First-principles data

| Formula | Symmetry | Case | Method | Remark | Result |
|---|---|---|---|---|---|
| low-density amorphous structure of InGaZnO4 at 5.24 grams per cubic centimetre | - | O atom (neighbours Zn at 1.84 Å (which has 3 O), Ga at 1.86 Å (4 O), Zn at 1.90 Å (4 O); 3.05 Å from the defect) at an O vacancy (charge +2; the missing O was bonded to 2 Ga and 1 Zn; nearest metals Zn at 2.8 Å, Ga at 3.0 Å, Ga at 3.1 Å, Ga at 3.1 Å and Zn at 3.1 Å), spectral broadening 1 eV, measured ZnO peak used as the energy calibration standard | r2SCAN with half a core hole | not checked against measurements; a learned potential made the glass; includes a lasting rearrangement of the glass | cross section at the 1st of 2 maxima in the O K-edge NEXAFS spectrum 1.21 Mb; σ_peak (O K-edge, 2nd of 2 peaks) 0.54 Mb |
| amorphous indium gallium zinc oxide with an atomic ratio of In:Ga:Zn = 1:1:4 | - | Zn atom (bonded to 6 O; 3.29 Å from the defect) at an O vacancy (charge 0; the missing O was bonded to 1 In and 3 Zn; nearest metals Zn at 1.5 Å, Zn at 1.7 Å, Zn at 1.8 Å, In at 2.3 Å and Zn at 3.3 Å) | r2SCAN | not checked against measurements; a learned potential made the glass; with the core hole its sign may differ | initial-state chemical shift of the Zn 1s binding energy from its mean in the defect-free film 0.01 eV; initial-state contribution to the Zn 1s binding energy shift, referenced to the same atom with no defect present 0.01 eV |
| silicon (Si) | - | Nb_i, charge +1, spin 1, about C3v symmetry, nucleus: Si with 4 Si at 2.33 to 2.46 Å and 1 Nb at 2.44 Å, 2.44 Å from the atom with the most spin | r2SCAN on HSE06 geometries | sensitive to the k-mesh | Voronoi spin population of the atom 0.036 electrons |
| (2×1)-reconstructed Si(001) slab with the remaining surface sites capped by H atoms | - | reaction SnH3* + H* → SnH2* + H2(g) (elimination from an adsorbed fragment; the group's H leaves with the other site's H) at the two atoms of one dimer (Ge-SnH3 and Ge-H), lateral cell size 2.36 nm² | r2SCAN+rVV10 | the path's product lies well above the lowest | zero-point correction to the reaction energy (to the separated products) -0.14 eV |
| Cu2O(100) with 5.6 bridging OH/nm² (model of native copper oxide) | - | reaction HfCl4 → HfCl3* + Cl* at a full inhibitor layer of ethanol (bound by EtOH + OH* → C2H5O* + H2O; 5.6 per nm²), less one molecule per cell,, lateral cell area 1.43 nm², under 10 Pa of gas | transition-state theory on r2SCAN+rVV10 | not checked against measurements; a higher saddle may lie on the way; a product has no bond to the surface, and might desorb; the product can fall back, so it assumes a further step that takes 1 s; with estimated vibrations | log10(net TOF / s⁻¹) at 150 °C, without competing reactions 4.1; log10(net TOF / s⁻¹) at 250 °C, without competing reactions 2.4; log10(net TOF / s⁻¹) at 350 °C, without competing reactions 0.0 |
| ferroelectric orthorhombic hafnium oxide | - | C_i, lowest-energy structure on the migration pathway | HSE06 | a rival form or path lies close; not checked against measurements | trace of the relaxation volume tensor for q = -2, E_F at the VBM 9.6 Å3; relaxation volume for q = -2, E_F at the CBM 6.8 Å3 |
| the reaction CHC* + O* → C2* + OH* on Ru(10-15) | - | - | optB88-vdW//rev-vdW-DF2 | the same calculation in rev-vdW-DF2 missed its lab check; a lower path, on which other bonds change too, may exist | activation energy E_a (reference: reactants adsorbed separately) 2.15 eV |
| PH3 on CsCl-structured RuSi(110), mixed Ru/Si termination | - | - | r2SCAN+rVV10//rev-vdW-DF2 | the same calculation in rev-vdW-DF2 missed its lab check on binding energies; some starts fell apart, so it may be short-lived | harmonic free energy of adsorption at 10 Pa and 200 °C -0.44 eV; harmonic free energy of adsorption at 10 Pa and 300 °C -0.21 eV; harmonic free energy of adsorption at 10 Pa and 400 °C 0.01 eV |
| MoOCl3 on a tetragonal MoSi2(110) surface terminated by both Mo and Si atoms | - | - | detailed balance with unit sticking on RPBE//rev-vdW-DF2 | the same calculation in rev-vdW-DF2 missed its lab check on binding energies | log10 k_des (s⁻¹) at 200 °C -8.6; log10 k_des (s⁻¹) at 300 °C -3.8; log10 k_des (s⁻¹) at 400 °C -0.4 |
| monoclinic (P21/c) ZrO2 with Sr on 3.12% of the cation sites and compensating vacancies on 1.56% of the O sites | - | clamped to the polar phase's (001) plane at 0% biaxial strain, in its own lowest orientation, one quasi-random Zr31SrO63 cell | PBEsol | not checked against measurements | energy difference from the polar Pca2_1 film, E − E_film(Pca2_1) -34.5 meV per formula unit |
| gas-phase dissociation GaMe(OtBu)⁺ → GaMe⁺ + OtBu | - | - | ωB97M-V//ωB97X-D3(BJ) | not checked against measurements | energy change on dissociation at 0 K 3.87 eV |
| clean α-Al2O3(0001) surface with an adsorbed Mo_6 cluster | - | unreacted with the surface | PBEsol | the same calculation in r2SCAN+rVV10 missed its lab check; the flat form isn't level | energy of the heaped or upright form less the flat-lying form -0.18 eV |
| SiO2/Si(001) (model 2) | - | O vacancy (charge 0; 0.9 Å into the Si from the interface; nearest its centre are Si at 1.3 Å, Si at 1.4 Å and O at 2.1 Å) in a stack | PBEsol on HSE06 geometries | atoms' shifts narrowly missed their lab check; one small model of the interface | initial-state shift in the 2p binding energy of one silicon atom caused by the defect centered 1.3 Å away -0.37 eV; initial-state shift in the 2p binding energy of one silicon atom caused by the defect centered 1.4 Å away -0.05 eV; initial-state shift in the 1s binding energy of one oxygen atom caused by the defect centered 2.1 Å away 0.14 eV; initial-state shift in the 2p binding energy of one silicon atom caused by the defect centered 3.0 Å away 0.10 eV; initial-state shift in the 2p binding energy of one silicon atom caused by the defect centered 3.1 Å away 0.18 eV; initial-state shift in the 2p binding energy of one silicon atom caused by the defect centered 3.2 Å away 0.09 eV |
| In-substituted GaN(0001) (one In at the closest equivalent top-layer position with no bond to the reaction site, surface otherwise H-covered) | - | reaction NH2* + H* → NH3(g) (recombinative desorption) at two neighbouring top atoms (Ga-NH2 and Ga-H), H adatoms at 0.75 per surface atom, 1.05 nm² cell | HSE06-D3(BJ)//r2SCAN+rVV10 | not checked against measurements | reaction energy to the separated products 2.65 eV; reaction energy to the adsorbed products, before desorption 0.92 eV; E_des of the gaseous product 1.73 eV |
| zinc sulfide (ZnS) | F-43m | perfect screw dislocation, Burgers vector 1/2⟨110⟩, line along ⟨110⟩, core structure: shuffle set, in the middle of a six-membered ring, dipole array with cores 19 Å apart | HSE06 on r2SCAN geometries | this method missed its lab check | energy of the highest occupied state above the bulk valence band maximum, for a bulk band gap of 3.38 eV 0.13 eV; E_LUMO − E_VBM(bulk) (bulk E_g = 3.38 eV) 3.19 eV |
| β-Si3N4(0001) with 6.0 Cl and 6.0 NH per nm² | - | reaction Cl* + SiMe3(NMe2) → NMe2* + SiMe3Cl (SiMe3(NMe2) = (dimethylamino)trimethylsilane), 1.50 nm² cell, gas at 10 Pa | transition-state theory on ωB97M-V//r2SCAN+rVV10 | r2SCAN+rVV10 missed its lab check on sticking probabilities; the saddle covers only part of the step | log10(net TOF / s⁻¹) at 150 °C, without competing reactions -44.8; log10(net TOF / s⁻¹) at 250 °C, without competing reactions -37.1; log10(net TOF / s⁻¹) at 350 °C, without competing reactions -31.8; log10(net TOF / s⁻¹) at 450 °C, without competing reactions -28.0 |
| aqueous [CeO(H2O)6]²⁺ | - | pentagonal bipyramidal, singlet | ωB97M-V/SMD//B3LYP-D4 with no outer waters | - | WBI(Ce–O_oxo) 2.30; smallest WBI between Ce and a coordinated water molecule 0.31; maximum Ce–OH₂ Wiberg bond index 0.32 |
| gaseous LaO | - | name: lanthanum monoxide | r2SCAN-D4//ωB97X-D3(BJ) | not checked against measurements; the ion may have a lower form | adiabatic electron affinity (AEA) 0.79 eV; anion VDE 0.87 eV |
| OH-terminated 4H-SiC(0001) (one OH per surface Si atom) | - | etch step (*C)3Si(OH) + HCl(g) → (*C)2SiCl(OH) + *CH (HCl breaking the Si-C back bond), 0.98 nm² slab model | rev-vdW-DF2//r2SCAN+rVV10 | r2SCAN+rVV10 missed its lab check on barriers; on the hexagonally stacked one of this polytype's two terraces | barrier height ΔE‡ above the adsorbed pre-reaction complex 3.69 eV; energy of the transition state with respect to the infinitely separated reactants 3.39 eV; energy barrier for the reverse reaction 0.62 eV |
| O-covered Mo(110) (0.50 ML, threefold sites, 2×1) | - | Al atom (bonded to 3 Cl, and to O of the surface) of intact adsorbed AlCl3, adsorbate coverage of 0.89 per nm² | RPBE ΔSCF on r2SCAN+rVV10 geometries | its lab check passed, but had no case like this; its calibration, in a metal, may not carry over; at best metastable, as a reacted form is lower | E_B(Al 2p3/2) (E_F = 0, calibrated to one experimental line) 74.98 eV |
| Ga in place of one Si atom 3.0 Å below the Co/Si-terminated CoSi(100) surface | - | - | rev-vdW-DF2 | this method missed its lab check on pure metals | segregation energy relative to the equivalent site 4.4 Å below the surface (negative if this site is favored) 0.01 eV |
| Si substituting for Cu at the Σ5 (310)[001] symmetric tilt grain boundary in θ-CuAl2 | - | substituting for Cu on the boundary plane, one solute atom per 0.91 nm² | r2SCAN | not checked against measurements | segregation energy relative to a substitutional site in bulk CuAl2 (negative = favorable segregation) 0.10 eV |
| calcium-doped HfO2 in the polar Pca2_1 phase, Ca on 3.12% of cation sites with compensating V_O on 1.56% of O sites | - | in-plane cell vectors of the polar phase's (111) plane scaled by -1% biaxial strain, own orientation of lowest energy, one special quasi-random Hf31CaO63 cell | r2SCAN+rVV10 | not checked against measurements | energy difference from the polar Pca2_1 film, E − E_film(Pca2_1) 0.0 meV per formula unit |
| N DB with two Si back bonds and one Ga back bond near the Si3N4/GaN interfaces on the polar faces | - | 1.1 Å into the amorphous Si3N4 from interface 1, the Ga face, (0001), of GaN against Si3N4, Fermi level at the VBM of GaN, against H2 molecules | HSE06 | one site in one model; not checked against measurements | E^f (q = +1), H-passivated site as reference 0.63 eV; E^f (q = 0), H-passivated site as reference 1.93 eV; E^f (q = -1), H-passivated site as reference 3.47 eV |